Computed values

rhombohedral tungsten molybdenum sulfide WMoS4 [R3m], +3% uniaxial strain along [11-20] by vdW-DF-C09 -> directional harmonic mean hole mass ⟨1/m_h*⟩⁻¹ 0.584 mₑ
K2Mn2F7 [Imma] by PBE+U -> a-axis lattice constant 7.846 Å, unit-cell parameter b 10.99 Å, cell parameter along the c axis 8.087 Å
rock-salt AgF [Fm-3m] by r2SCAN+rVV10 -> calculated energy gap 0.00 eV; vs experiment: band gap = 2.8 eV
tetragonal hafnium cadmium phosphide Hf2CdP2 [P4mm], at 10 GPa by DFT (PBEsol) -> density of states N(E) averaged over approximately E_F ± 0.2 eV 0.513 states/eV per atom
SnGe2Se3 [P-3m1] by MACE-MPA-0 (machine-learned potential) -> cell volume per atom 24.2 A^3/atom
rhombohedral lanthanum cerium hydride LaCeH6 [R-3m], -2.4% biaxial strain in the (11-20) plane by DFT (PBEsol) -> magnetic moment 0.13 μB per atom
rhombohedral manganese vanadium oxide MnVO3 [R-3] by DFT (PBEsol) (remark: doubtful) -> density of states N(E) averaged over approximately E_F ± 0.2 eV 0.401 states/eV per atom, spin polarization around the Fermi energy -90.42 %
Mn2SbCl [P-6m2] by MACE-MPA-0 (machine-learned potential) -> ΔE_f -0.07 eV/atom
monoclinic intermetallic CoNi2Cu3Sn2 [Pm] by DFT (LDA) -> ΔE_f 0.00 eV/atom
tetragonal intermetallic MnCoNi6 [P4/mmm] by DFT (PBE) -> softest optical mode frequency at q = 0 (negative if unstable) 152.8 1/cm
AgBiSeTe [R3m], +1.2% biaxial strain in the (11-20) plane by CHGNet 0.3.0 (machine-learned potential) -> E_strain 0.134 meV/atom, direction-averaged in-plane stress σ_ip (positive for tension) 0.033 GPa
MnCoPd3Ni3 [P4mm] by PET-OMat-S (machine-learned potential) -> B_0 153 GPa